At the at 0 K, r²SCAN level, the lanthanum aluminum nitride LaAlN2 in Pna21, No. 33 shows a largest clamped electro-optic coefficient of 9.09 pm/V, a max. n³r^S/ε (ε parallel to the field) of 6.19 pm/V and a clamped (n³r)_max of 134.2 pm/V.
According to phonons alone in r²SCAN, at 300 K, Mn5Si3-type Ti5Si3 (spin-orbit: if heavy) has a resistivity due to electron-phonon scattering at room temperature of 46.14 uOhm cm and an electron λ_mfp(300 K) of 4.8 nm. Measurements on it find a resistivity of 55 μΩ cm (298 K).
According to DFT (r2SCAN), the lanthanum aluminum iodide La2AlI3 in P-3m1, No. 164 has a spectral width of the hyperbolic region of 0.02 eV, a CIELAB chroma of 5, a CIE L* of 53, an a* (redness/greenness) of 5, a b* value of 0.0 and a plasma energy (minimum over polarisation directions) of 0.14 eV.
According to HSE06, with r²SCAN's spin-orbit correction, TlGaAl2As4 in I-42m (wavelength: 630, thickness: 600, diameter: 10, bias: 0.5, gap: HSE06, bands: semilocal) has a calculated bandgap of the photodiode absorber of 1.14 eV.
According to DFT (r2SCAN), Ti2GaNi4Li5O12 in C2, No. 5 has a shear modulus G of 98 GPa and a modulus of elasticity in tension of 243 GPa.
At the r²SCAN, from the optical spectrum level, La3PS2 in Immm shows a Drude plasma frequency of 4.75 eV.
According to DFT (r2SCAN), Ca3SbBO3 in P63/mmc, No. 194 has a shear modulus G of 46 GPa and a modulus of elasticity in tension of 112 GPa.
At the derived from AMSET without the carriers' screening of phonons (r²SCAN's bands fitted to HSE06's, with spin-orbit coupling), and from the phonons' Boltzmann equation (r²SCAN+rVV10) level, the lutetium scandium gold antimonide LuSc5Au6Sb8 in I-4, No. 82 (temperature: 300) shows a maximum p-type thermoelectric figure of merit at 600 K (κL scaled from 300 K) of 2.90.
At the hybrid DFT (HSE06) level, BaSn(BO3)2 in R-3 shows a HSE06 lattice thermal conductivity in the a direction at room temperature from the phonon BTE of 5.53 W/(m·K), a lattice thermal conductivity along the b axis at room temperature from the Boltzmann transport equation with HSE06 of 5.53 W/(m·K), a BTE-predicted c-direction phonon thermal conductivity κph at room temperature in HSE06 of 2.77 W/(m·K), a phonon MFP at 50% of cumulative κL at room temperature from the HSE06 Boltzmann transport equation of 28.3 nm, an average isotopically pure lattice thermal conductivity at room temperature (BTE, HSE06) of 4.66 W/(m·K) and a four-phonon scattering rate normalized to the total rate for heat-carrying phonons at room temperature (BTE at the HSE06 level) of 13.8 %. In the lab, it shows a thermal conductivity of 5.4 W/(m K) (commercial low-temperature co-fired ceramic) and a thermal conductivity of 5.3 W/(m K) (dolomite type, ceramic).
According to DFT (r2SCAN), the (0001) face of beryllium gallium nitride Be2GaN in P63/mmc, No. 194 has a surface energy per unit area of 0.70 J m⁻².
At the DFT (PBEsol) level, AlBiLaSr2O4 in P4/nmm, No. 129 shows a shear modulus G of 48 GPa and a modulus of elasticity in tension of 120 GPa.
According to Boltzmann equation in r²SCAN, the barium aluminum protactinium oxide Ba2AlPaO6 in Fm-3m, No. 225 (temperature: 300) has an average lattice thermal conductivity at room temperature from the Boltzmann transport equation with r2SCAN of 6.44 W/(m·K), a r2SCAN BTE phonon thermal conductivity κph in the direction of poorest heat conduction at room temperature of 6.44 W/(m·K), a max-to-min anisotropy ratio of the phonon thermal conductivity at room temperature from r²SCAN BTE calculations of 1.00, an average relative linewidth ⟨Γ/ω⟩ at room temperature from the r2SCAN phonon Boltzmann equation of 1.75 % and a coherence fraction κC/(κP + κC) at room temperature from r2SCAN BTE calculations of 6.41 %.
At the DFT (r2SCAN) level, SmYbHf2Si8C3N11 in P1 shows a density of 6.18 g/cm³ and an E_hull (compound itself excluded from the hull) of 25 meV per atom.
At the DFT (r2SCAN) level, intermetallic Ti3Ta5 in P-4m2, No. 115 shows a density of 12.20 g/cm³, an E_hull (compound itself excluded from the hull) of 66 meV per atom, an E_coh per atom of 6.67 eV per atom and a density of states at the Fermi energy of 1.05 per eV per atom.
At the DD-r²SCANH with spin-orbit coupling level, MgHfF6 in Fm-3m shows a calculated band-gap energy of 13.80 eV.
At the hybrid DFT (HSE06) level, Th2GeO6 in Ccce, No. 68 shows a calculated minimum vertical gap between the valence and conduction bands of 6.15 eV, a density of 8.82 g/cm³ and an E_hull (compound itself excluded from the hull) of 33 meV per atom.
At the DFT (r2SCAN) level, the silver cadmium phosphide Ag4CdP12 in Pbcn, No. 60 shows a bulk modulus B0 of 69 GPa.
At the DFT (r2SCAN) level, B2PS in P-3m1, No. 164 shows a net spin moment of 0.00 Bohr magnetons per atom.
According to r²SCAN+U, the chromium rhodium oxide Cr3Rh2O12 in R-3, No. 148 has a calculated Kane energy EP of the lowest direct interband transition of 0.02 eV, a calculated absorption onset relative to the band gap of 0.03 eV, an optical birefringence at 589 nm of 0.216 and a n(589 nm) of 2.80.
At the r²SCAN+DMFT at 600 K with J = 1.2 eV, no U on the anions and a fixed double counting level, the iron nitride FeN in F-43m, No. 216 (j: 1.2, double counting: fixed, bands: r2scan, kelvin: 600, wavelength: 5000) (remark: as a metal, which may be false) shows a calculated paramagnetic-state gap in the dynamical mean-field theory calculation of optical properties of 0.0 eV, a R(5000 nm) from DMFT of 87 %, a DMFT absorption coefficient at 5000 nm of 33.2 per μm, a DMFT optical conductivity integrated up to 0.5 eV, normalized to the band-structure value of 90 %, a solar absorptance αs of the smooth metallic surface (DMFT) of 34 % and a DMFT-calculated visible light transmission (VLT) through a 10 nm metal layer of 26 %.
According to DFT (r2SCAN), W3Nb2Ti2Si4N13 in P3m1, No. 156 has a density of 7.46 g/cm³, an E_coh per atom of 6.48 eV per atom and a density of states at the Fermi energy of 0.17 per eV per atom.
According to an index that was given by hand, the gallium bismuth antimonide Ga4BiSb3 in I-42m, No. 121 (gap: HSE06, wavelength: 365, period: 100, width: 30, height: 150) (remark: with an index that was given by hand) has a WGP transmittance at 365 nm of 58 %, a 365 nm refractive index (RI) of the film of 4.01 and a film k at 365 nm of 2.48.
According to r²SCAN, of the electrons alone, at long wavelengths, the barium rhenium oxide BaRe2O8 in I-4, No. 82 has an optical birefringence of 0.034 and a refractive index n of 1.659.
According to hybrid DFT (HSE06), the magnesium zinc oxide Mg2ZnO3 in P-3m1, No. 164 has a calculated minimum vertical gap between the valence and conduction bands of 5.08 eV, a density of 4.75 g/cm³ and an E_hull (compound itself excluded from the hull) of 43 meV per atom.